Computed values

At the transition-state theory on rev-vdW-DF2//r2SCAN+rVV10 level, (dimethylamino)trimethylsilane adsorbed on bare a-HfO<sub>2</sub> (supercell area of 1.19 nm²) (remark: this method missed its lab check on desorption; one patch of a glass that a learned potential made) shows a Arrhenius activation energy of molecular desorption (250 °C) of 1.40 eV, a log10 of the rate constant of molecular desorption in s⁻¹ (150 °C) of 2.3, a log10 of the rate constant of molecular desorption in s⁻¹ (250 °C) of 5.5, a log10 of the rate constant of molecular desorption in s⁻¹ (350 °C) of 7.7 and a log10 of the rate constant of molecular desorption in s⁻¹ (450 °C) of 9.2.
According to transition-state theory on rev-vdW-DF2//r2SCAN+rVV10, HfI4 adsorbed on bare Mo(110) (1.12 nm² cell) (remark: this method missed its lab check on desorption) has a Arrhenius activation energy of molecular desorption (250 °C) of 5.10 eV, a log10 of the rate constant of molecular desorption in s⁻¹ (150 °C) of -43.2, a log10 of the rate constant of molecular desorption in s⁻¹ (250 °C) of -31.5, a log10 of the rate constant of molecular desorption in s⁻¹ (350 °C) of -23.6 and a log10 of the rate constant of molecular desorption in s⁻¹ (450 °C) of -18.0.
At the transition-state theory on HSE06-D3(BJ)//r2SCAN+rVV10 level, dicarbonyl(methylcyclopentadienyl)(nitrosyl)molybdenum adsorbed on β-Si<sub>3</sub>N<sub>4</sub>(0001) with surface group densities of 6.0 nm⁻² (OH) and 6.0 nm⁻² (NH) (supercell area of 1.50 nm²) (remark: not checked against measurements; the slab has a lower form) shows a Arrhenius activation energy of molecular desorption (250 °C) of 0.71 eV, a log10 of the rate constant of molecular desorption in s⁻¹ (150 °C) of 9.4, a log10 of the rate constant of molecular desorption in s⁻¹ (250 °C) of 11.0, a log10 of the rate constant of molecular desorption in s⁻¹ (350 °C) of 12.1 and a log10 of the rate constant of molecular desorption in s⁻¹ (450 °C) of 12.8.
According to transition-state theory on optB88-vdW//r2SCAN+rVV10, bis(2,4-dimethylpentadienyl)ruthenium adsorbed on a full inhibitor layer of acetylacetone (enol) (bound by Hacac → C5H7O2* + ½ H2; 2.5 per nm²), less one molecule per cell, on bare (0001) face of ruthenium (supercell area of 1.57 nm²) (remark: not checked against measurements; with estimated vibrations) has a Arrhenius activation energy of molecular desorption (250 °C) of 1.09 eV, a log10 of the rate constant of molecular desorption in s⁻¹ (150 °C) of 5.9, a log10 of the rate constant of molecular desorption in s⁻¹ (250 °C) of 8.4 and a log10 of the rate constant of molecular desorption in s⁻¹ (350 °C) of 10.1.
According to transition-state theory on optB88-vdW//r2SCAN+rVV10, bis(ethylcyclopentadienyl)ruthenium adsorbed on a full inhibitor layer of butylphosphonic acid (bound by BuPO3H2 + OH* → PC4H10O3* + H2O; 3.4 per nm²) on amorphous SiO<sub>2</sub> film surface with an areal OH density of 4.1/nm² (supercell area of 1.45 nm²) (remark: not checked against measurements; one patch of a glass that a learned potential made; the slab has a lower form; with estimated vibrations) has a Arrhenius activation energy of molecular desorption (250 °C) of 0.94 eV, a log10 of the rate constant of molecular desorption in s⁻¹ (150 °C) of 7.0, a log10 of the rate constant of molecular desorption in s⁻¹ (250 °C) of 9.2 and a log10 of the rate constant of molecular desorption in s⁻¹ (350 °C) of 10.6.
According to transition-state theory on optB88-vdW//r2SCAN+rVV10, bis(tert-butylimido)bis(dimethylamido)molybdenum adsorbed on a full inhibitor layer of (dimethylamino)trimethylsilane (bound by SiMe3(NMe2) + H* → SiC3H9* + C2H7N; 2.7 per nm²) on amorphous Al<sub>2</sub>O<sub>3</sub> film surface with an areal OH density of 7.2/nm² (supercell area of 1.11 nm²) (remark: not checked against measurements; crowded by its periodic images; one patch of a glass that a learned potential made; the slab has a lower form; with estimated vibrations) has a Arrhenius activation energy of molecular desorption (250 °C) of 1.17 eV, a log10 of the rate constant of molecular desorption in s⁻¹ (150 °C) of 5.7, a log10 of the rate constant of molecular desorption in s⁻¹ (250 °C) of 8.4 and a log10 of the rate constant of molecular desorption in s⁻¹ (350 °C) of 10.2.
At the transition-state theory on optB88-vdW//r2SCAN+rVV10 level, HfCl4 adsorbed on a full inhibitor layer of 3-hexyne (bound by hexyne → C6H9* + ½ H2; 3.4 per nm²) on bare (110) face of tungsten (supercell area of 1.48 nm²) (remark: not checked against measurements; with estimated vibrations) shows a Arrhenius activation energy of molecular desorption (250 °C) of 0.47 eV, a log10 of the rate constant of molecular desorption in s⁻¹ (150 °C) of 10.9, a log10 of the rate constant of molecular desorption in s⁻¹ (250 °C) of 12.0 and a log10 of the rate constant of molecular desorption in s⁻¹ (350 °C) of 12.7.
According to transition-state theory on ωB97M-V//r2SCAN+rVV10, HfCl4 adsorbed on a full inhibitor layer of butylphosphonic acid (bound by BuPO3H2 + OH* → PC4H10O3* + H2O; 3.4 per nm²), less one molecule per cell, on amorphous TiO<sub>2</sub> film surface with an areal OH density of 4.1/nm² (supercell area of 1.46 nm²) (remark: not checked against measurements; a better pose may have been missed; one patch of a glass that a learned potential made; the reference layer relaxed to a lower form; with estimated vibrations) has a Arrhenius activation energy of molecular desorption (250 °C) of 1.45 eV, a log10 of the rate constant of molecular desorption in s⁻¹ (150 °C) of -0.1, a log10 of the rate constant of molecular desorption in s⁻¹ (250 °C) of 3.2 and a log10 of the rate constant of molecular desorption in s⁻¹ (350 °C) of 5.5.
According to transition-state theory on rev-vdW-DF2//r2SCAN+rVV10, (tert-butyl)(dimethylamino)dimethylsilane adsorbed on bare (111) face of copper (supercell area of 0.88 nm²) (remark: this method missed its lab check on desorption) has a Arrhenius activation energy of molecular desorption (250 °C) of 0.63 eV, a log10 of the rate constant of molecular desorption in s⁻¹ (150 °C) of 9.8, a log10 of the rate constant of molecular desorption in s⁻¹ (250 °C) of 11.3, a log10 of the rate constant of molecular desorption in s⁻¹ (350 °C) of 12.2 and a log10 of the rate constant of molecular desorption in s⁻¹ (450 °C) of 12.9.
At the transition-state theory on optB88-vdW//r2SCAN+rVV10 level, bis(tert-butylimido)bis(dimethylamido)molybdenum adsorbed on a full inhibitor layer of 3-hexyne (bound by hexyne → C6H9* + ½ H2; 2.8 per nm²), less one molecule per cell, on bare TiN(100) (1.78 nm² cell) (remark: not checked against measurements; with estimated vibrations) shows a Arrhenius activation energy of molecular desorption (250 °C) of 1.20 eV, a log10 of the rate constant of molecular desorption in s⁻¹ (150 °C) of 5.3, a log10 of the rate constant of molecular desorption in s⁻¹ (250 °C) of 8.1 and a log10 of the rate constant of molecular desorption in s⁻¹ (350 °C) of 10.0.
At the transition-state theory on HSE06-D3(BJ)//r2SCAN+rVV10 level, bis(ethylcyclopentadienyl)ruthenium adsorbed on a full inhibitor layer of acetylacetone (enol) (bound by Hacac + OH* → C5H7O2* + H2O; 3.0 per nm²), less one molecule per cell, on hydroxylated m-ZrO<sub>2</sub>(-111) surface (4.5 bridging OH/nm²) (supercell area of 1.33 nm²) (remark: not checked against measurements; the reference layer relaxed to a lower form; with estimated vibrations) shows a Arrhenius activation energy of molecular desorption (250 °C) of 1.02 eV, a log10 of the rate constant of molecular desorption in s⁻¹ (150 °C) of 6.0, a log10 of the rate constant of molecular desorption in s⁻¹ (250 °C) of 8.4 and a log10 of the rate constant of molecular desorption in s⁻¹ (350 °C) of 10.0.
At the transition-state theory on rev-vdW-DF2//r2SCAN+rVV10 level, tetrakis(dimethylamido)hafnium adsorbed on amorphous InGaZnO<sub>4</sub> film surface with an areal OH density of 6.9/nm² (supercell area of 1.16 nm²) (remark: not checked against measurements; a lower, reacted state exists; one patch of a glass that a learned potential made; the slab has a lower form) shows a Arrhenius activation energy of molecular desorption (250 °C) of 2.28 eV, a log10 of the rate constant of molecular desorption in s⁻¹ (150 °C) of -4.2, a log10 of the rate constant of molecular desorption in s⁻¹ (250 °C) of 1.0, a log10 of the rate constant of molecular desorption in s⁻¹ (350 °C) of 4.5 and a log10 of the rate constant of molecular desorption in s⁻¹ (450 °C) of 7.0.
According to transition-state theory on r2SCAN+rVV10, MoOCl4 adsorbed on model native oxide of Cu: Cu<sub>2</sub>O(100), bridging OH coverage 5.6 per nm² (supercell area of 1.43 nm²) (remark: not checked against measurements; an electron probably moves on adsorption) has a Arrhenius activation energy of molecular desorption (250 °C) of 2.72 eV, a log10 of the prefactor of molecular desorption in s⁻¹ (250 °C) of 17.1, a log10 of the rate constant of molecular desorption in s⁻¹ (150 °C) of -15.3, a log10 of the rate constant of molecular desorption in s⁻¹ (250 °C) of -9.1, a log10 of the rate constant of molecular desorption in s⁻¹ (350 °C) of -4.9 and a log10 of the rate constant of molecular desorption in s⁻¹ (450 °C) of -1.9.
According to transition-state theory on ωB97M-V//r2SCAN+rVV10, MoO2Br2 adsorbed on amorphous WO3 with 4.1 OH per nm² (a model of tungsten's native oxide) (1.46 nm² cell) (remark: not checked against measurements; one patch of a glass that a learned potential made) has a Arrhenius activation energy of molecular desorption (250 °C) of 0.66 eV, a log10 of the rate constant of molecular desorption in s⁻¹ (150 °C) of 9.4, a log10 of the rate constant of molecular desorption in s⁻¹ (250 °C) of 10.9, a log10 of the rate constant of molecular desorption in s⁻¹ (350 °C) of 11.9 and a log10 of the rate constant of molecular desorption in s⁻¹ (450 °C) of 12.6.